* (2×2)-O/Ru(0001), 0.25 ML in hcp hollow sites, band of the skeletal bend at N bonded to two C, Hf and Ru (one mode per cell) at the reacting site after the step Hf(NMe2)4 → Hf(NMe2)3* + NMe2*, 1.0 nm² cell: r2SCAN+rVV10 (remark: the product may have lower forms) share of the named motion in the band 50 %
* α-cristobalite SiO2(101) with 4.9 single silanols per nm², band of the skeletal bend at C bonded to three C and Hf (mixed with the skeletal bend at Hf bonded to six C and two O; skeletal bend at CH bonded to two C and Hf; the lower in wavenumber of 2 such; one mode per cell) at the reacting site after the step O-H* + Hf(MeCp)2Me(OMe) → O-Hf(MeCp)Me(OMe)* + MeCpH, 1.6 nm² cell: r2SCAN+rVV10 (remark: the product may have lower forms) share of the named motion in the band 39 %
* Mo(110) bearing 0.5 ML O at threefold hollow sites in a (2×1) arrangement, band of the rock of CH3 bonded to Si (mixed with the antisymmetric Si-C stretch of CH3 bonded to Si; the 3rd highest in wavenumber of 3 such; 3 modes per cell) at the reacting site after the step SiMe3(NMe2) → SiMe3* + NMe2*, 1.1 nm² cell: r2SCAN+rVV10 (remark: the product may have lower forms) share of the named motion in the band 67 %